* TiTaGe2 (Pmm2), under biaxial strain of +2% in the (100) plane: MACE-MPA-0 (machine-learned potential) strain energy 6.897 meV/atom, average of the two in-plane principal stresses (tension taken as positive) 3.560 GPa
* ordered Ge0.8Si0.2 (Imma), under biaxial strain of -0.75% in the (010) plane: PET-MAD-S 1.6 (machine-learned potential) strain energy 1.178 meV/atom, average of the two in-plane principal stresses (tension taken as positive) -1.102 GPa
* indium monotelluride (C2/m), ε_biax = +1.5% in the (001) plane, all other strains zero: PBE+D3(BJ) strain energy 4.296 meV/atom, average of the two in-plane principal stresses (tension taken as positive) 1.463 GPa
* TaMoCo2 (Cmmm), [001], [100] shear strain component = +1.2%: PBEsol strain energy 0.134 meV/atom, shearing stress (τ) 0.290 GPa
* ordered Sn0.5Ge0.5AlO3 (R3), under biaxial strain of +2.4% in the (0001) plane: MACE-MPA-0 (machine-learned potential) strain energy 14.52 meV/atom, average of the two in-plane principal stresses (tension taken as positive) 8.793 GPa
* Mg2ZnO3 (P-3m1), under biaxial strain of -1.2% in the (0001) plane: r2SCAN+D4 strain energy 3.463 meV/atom, average of the two in-plane principal stresses (tension taken as positive) -5.024 GPa
* HfSnS2Se2, atomically thin sheet, uniaxial strain of +2% in the sheet plane, transverse to the shortest primitive vector, no Poisson relaxation: PBEsol strain energy 2.904 meV/atom, uniaxial stress (tension positive) 1.191 N/m
* Ga3AlN3P (P3m1), +1.5% biaxial strain in the (0001) plane: PET-MAD-S 1.6 (machine-learned potential) strain energy 4.908 meV/atom, average of the two in-plane principal stresses (tension taken as positive) 3.905 GPa
* In4PAs2Sb (R3m), -2.25% biaxial strain in the (0001) plane, other dimensions held: PET-OMat-S (machine-learned potential) strain energy 10.97 meV/atom, average of the two in-plane principal stresses (tension taken as positive) -2.703 GPa
* CuAu-ordered Ga0.5Al0.5N, under biaxial strain of -1% in the (110) plane: SevenNet-l3i5 (machine-learned potential) strain energy 1.689 meV/atom, average of the two in-plane principal stresses (tension taken as positive) -2.453 GPa
* GaAlSb2 (P-4m2), +3% uniaxial strain along [110]: TPSS strain energy 4.729 meV/atom, uniaxial stress (tension positive) 1.751 GPa
* zinc selenide, ε_biax = +2% in the (001) plane, all other strains zero: PBEsol strain energy 7.052 meV/atom, average of the two in-plane principal stresses (tension taken as positive) 2.598 GPa
* SrCaPbTiO6 (I-4), under biaxial strain of -2.25% in the (001) plane: MACE-MPA-0 (machine-learned potential) strain energy 10.03 meV/atom, average of the two in-plane principal stresses (tension taken as positive) -5.546 GPa
* Nd2SbO2 (I4/mmm), +2% biaxial strain in the (110) plane, other dimensions held: PET-OMat-S (machine-learned potential) strain energy 8.270 meV/atom, average of the two in-plane principal stresses (tension taken as positive) 2.853 GPa
* ordered Sn0.5Ge1.5SiN4 (Pm), under biaxial strain of -0.8% in the (001) plane: CHGNet 0.3.0 (machine-learned potential) strain energy 1.123 meV/atom, average of the two in-plane principal stresses (tension taken as positive) -1.736 GPa
* SnSi7C8 (Pm), +0.75% biaxial strain in the (001) plane: PET-OMAD-S (machine-learned potential) strain energy 1.949 meV/atom, average of the two in-plane principal stresses (tension taken as positive) 3.742 GPa
* orthorhombic tridymite (SiO2) (C2221), -1% biaxial strain in the (001) plane: PBE strain energy 0.840 meV/atom, average of the two in-plane principal stresses (tension taken as positive) -0.665 GPa
* Zr6FeTe2 (P-62m), under biaxial strain of +1.5% in the (0001) plane: PET-OMat-S (machine-learned potential) strain energy 4.482 meV/atom, average of the two in-plane principal stresses (tension taken as positive) 2.450 GPa
* W2MoO9 (P-3m1), uniaxial [0001] strain of +3%, laterally clamped: PBEsol strain energy 11.79 meV/atom, uniaxial stress (tension positive) 9.410 GPa
* Y3C2Br (P-3m1), ε_biax = +1.5% in the (0001) plane, all other strains zero: PET-OMat-S (machine-learned potential) strain energy 5.849 meV/atom, average of the two in-plane principal stresses (tension taken as positive) 3.104 GPa
* AuSn8Sb (C222), under biaxial strain of +2.25% in the (001) plane: PET-OMAD-S (machine-learned potential) strain energy 4.311 meV/atom, average of the two in-plane principal stresses (tension taken as positive) 1.090 GPa
* ordered Sn0.125Ge0.625Si0.25 (R3m), under biaxial strain of -1.5% in the (0001) plane: PET-OMAD-S (machine-learned potential) strain energy 4.704 meV/atom, average of the two in-plane principal stresses (tension taken as positive) -2.197 GPa
* hcp copper, uniaxial [11-20] strain of +3%, laterally clamped: EAM (force field) strain energy 6.125 meV/atom, uniaxial stress (tension positive) 5.278 GPa
* BiSbTe3, sheet, +1.5% biaxial strain in its plane: PET-OMAD-S (machine-learned potential) strain energy 2.560 meV/atom, average in-plane stress (tensile positive) 0.838 N/m
* Cd2SiMoO7 (Cm), uniaxial [010] strain of -3%, laterally clamped: PBEsol (remark: doubtful) strain energy 4.665 meV/atom
* ordered Ba0.5Sr0.5TiO3 (Amm2), ε_biax = +2.4% in the (001) plane, all other strains zero: rigid-ion Morse (force field) (remark: doubtful) strain energy 16.80 meV/atom, average of the two in-plane principal stresses (tension taken as positive) 8.505 GPa
* Ru3CoAl6 (P3m1), +1% [1-100] uniaxial strain: SevenNet-l3i5 (machine-learned potential) strain energy 0.497 meV/atom, uniaxial stress (tension positive) 1.034 GPa
* SiGe (Cm), +1.2% biaxial strain in the (001) plane: SevenNet-0 (machine-learned potential) strain energy 2.270 meV/atom, average of the two in-plane principal stresses (tension taken as positive) 1.364 GPa
* γ-indium monoselenide, uniaxial [0001] strain of -3%, laterally clamped: PBE+D3(BJ) strain energy 3.363 meV/atom, uniaxial stress (tension positive) -1.321 GPa
* HfTaNb2C4 (C2/m), under biaxial strain of -2% in the (001) plane: MACE-MPA-0 (machine-learned potential) strain energy 20.70 meV/atom, average of the two in-plane principal stresses (tension taken as positive) -14.74 GPa
* Al3P2As (P3m1), +4.5% shear strain between [1-100] and [11-20]: GFN1-xTB (tight binding) strain energy 5.186 meV/atom, shearing stress (τ) 1.718 GPa
* ordered Ge0.25Si0.75C (P3m1), under biaxial strain of -1% in the (0001) plane: PET-OMat-S (machine-learned potential) strain energy 3.723 meV/atom, average of the two in-plane principal stresses (tension taken as positive) -5.590 GPa